Simulation summary

With RPA, on RPBE's structures, we obtain for the (10-11) facet of Pd3S8 in R-3 (sites: 1) (remark: relaxed again to a volume 8% larger than its try's) a H adsorption energy (RPA) of -0.29 eV, an O adsorption energy (RPA) of 1.47 eV and a RPA adsorption energy of H relative to that of O of -1.76 eV.

With DFT (LDA), we obtain for the (111) surface of Ba3Ge5 in Cmcm a work function φ of 2.33 eV.

Calculations on Ca3Au4In7 in C2/m with DFT (r2SCAN) yield a formation energy per atom of -0.58 eV/atom.

Calculations on zinc-blende AlAs in F-43m with the study of doping limits (r2SCAN+rVV10, against HSE06's band edges) yield an n-type Fermi-level limit below E_C of -0.56 eV, a p-type Fermi level limit above E_v of -0.34 eV and a higher of the two doping limits, each measured into the gap from its band edge of -0.34 eV.